First-principles data

Compound; Case; Functional; Remark; Baseline mean ICOHP per surviving O–Ge back bond, prior to modification, surface O that goes on to bond 1 added H [eV]; Bond-averaged ICOHP for intact back bonds from surface O with 1 added H to neighboring Ge, after modification [eV]
initially bare rutile GeO2(110), after adsorbing 3.7 HBr per nm²; 1.07 nm² cell; r²SCAN+rVV10; "from a provisional projection; sensitive to the slab's thickness"; -7.64; -5.29